First-principles data

Co/Si-terminated CoSi2(110) with adsorbed CHC(C)NH2 / rev-vdW-DF2 / shortest bond from adsorbate C to surface Si 1.85 Å / shortest bond from adsorbate C to surface Co 1.87 Å / longest C-C bond length within the adsorbate 1.47 Å / C-H bond length within the adsorbate 1.10 Å / C-N bond length within the adsorbate 1.36 Å / longest N-H bond length within the adsorbate 1.02 Å